{"formula": "Ca2Pd2Ag", "sg": "Immm", "xc": "DFT-r2SCAN", "heat of formation [eV per atom]": -0.6}
{"formula": "Ba2AuI2", "sg": "R-3m", "xc": "rev-vdW-DF2", "volume per atom [Å^3/atom]": 45}
{"formula": "double perovskite Cs2AgInF6", "sg": "Fm-3m", "xc": "DFT-HSE06", "calculated band-gap energy [eV]": 4.1}
{"formula": "Sc3PbH", "sg": "Pm-3m", "xc": "r2SCAN+rVV10", "maximum local moment m_max [μB]": 0.49, "μ_0M_s [T]": 0.42, "absolute spin polarisation at the Fermi level [%]": 38, "FM stabilisation energy against the most favourable competing order [meV per magnetic atom]": 40}